Calculated properties

PBEsol on HSE06 geometries predicts that a substitutional Mg impurity at the Hf site neighboring a substitutional S impurity at the O site in monoclinic hafnium dioxide (#14) (charge +1, spin 1/2, on the O site with 3 Hf at a mean 2.08 Å, about C1 symmetry, nucleus: O with 3 Hf at 2.10 to 2.18 Å and 1 Mg at 2.13 Å, 2.92 Å from the atom with the most spin) (remark: this charge is never the stable one) has a ¹⁷O Fermi contact term of -6.89 MHz, a uniaxial hyperfine constant b of the oxygen-17 nucleus (A∥ = a + 2b) of -3.84 MHz and a Voronoi atomic spin population ρ of 0.025 electrons.

r2SCAN on HSE06 geometries predicts that Cr on Zr's site in monoclinic ZrO2 (P21/c) (charge -2, spin 2, about C1 symmetry, nucleus: O with 1 Cr at 2.12 Å and 3 Zr at 2.14 to 2.25 Å, 2.12 Å from the atom with the most spin) (remark: in a test radical the isotropic part was over 25% off the all-electron value) has a ¹⁷O Fermi contact term of -0.04 MHz and a uniaxial hyperfine constant b of the oxygen-17 nucleus (A∥ = a + 2b) of -0.73 MHz.

r2SCAN on HSE06 geometries gives a substitutional Ge impurity at the Al site neighboring a substitutional Zn impurity at the Al site in α-aluminium oxide (#167) (charge -1, spin 1/2, about C3 symmetry, nucleus: O with 3 Al at 1.82 to 1.93 Å and 1 Ge at 2.07 Å, 2.07 Å from the atom with the most spin, mean of 3 alike) (remark: this charge is never the stable one; in a test radical the isotropic part was over 25% off the all-electron value) a ¹⁷O Fermi contact term of -136 MHz and a uniaxial hyperfine constant b of the oxygen-17 nucleus (A∥ = a + 2b) of -19.2 MHz.

r2SCAN on HSE06 geometries gives a substitutional La impurity at the Zr site neighboring a H interstitial defect in zircon (ZrSiO₄) (charge +1, spin 1/2, about C1 symmetry, nucleus: O with 1 Si at 1.68 Å, 1 Zr at 2.22 Å and 1 La at 2.58 Å, with the most spin) (remark: this charge is never the stable one; in a test radical the isotropic part was over 25% off the all-electron value) a ¹⁷O Fermi contact term of -66.2 MHz and a uniaxial hyperfine constant b of the oxygen-17 nucleus (A∥ = a + 2b) of -62.8 MHz.